Within DFT-LDA, single-layer CuLaP$_{2}$Se$_{6}$ with the CuInP$_{2}$S$_{6}$ structure (in a form that is antipolar, with alternate rows of cells reversed, on the polar form's lattice) (remark: not checked against measurements) is found to have a total energy minus that of the polar form of -292.40 meV per 10-atom cell.

Within DFT (r2SCAN), a CuInP2S6-type monolayer of CuInP2Se6 (at +1% biaxial strain, in a form with the mobile ion in the middle plane, moved towards the phosphorus, on the polar form's lattice) (remark: not checked against measurements) is found to have a total energy minus that of the polar form of 176.47 meV per 10-atom cell.

a CuInP2S6-type monolayer of CuLaP2S6 (in a form with no polar shift, on the polar form's lattice) was studied in r2SCAN+rVV10 (remark: not checked against measurements), where its total energy minus that of the polar form equals 264.46 meV per 10-atom cell.